Simulation summary

DFT (r2SCAN) run on Y2MnV3Al4C2 (Fmmm) (remark: not the ground state; without LO-TO splitting) finished: highest optical phonon frequency at Γ = 665 cm⁻¹
GFN1-xTB (tight binding) run on 6H-SiC (P63mc), +1% biaxial strain in the (10-10) plane, other dimensions held finished: strain energy Es = 3.505 meV atom⁻¹, half-trace of the in-plane stress tensor (compression negative) = 4.874 GPa
SevenNet-0 (machine-learned potential) run on Nb2PtAl3 (P3m1) (remark: doubtful: it relaxed to a cell whose proportions differ from the given one's by over 8%) finished: mean atomic volume = 16.9 Å3/atom
HISS run on K2NaLiCu4Se4 (C2/m) (remark: doubtful: the cell and its end members may not have kept one structure) finished: mixing enthalpy with respect to P-3m1 KNaCu2Se2 and P-3m1 KLiCu2Se2 = 11.20 meV atom⁻¹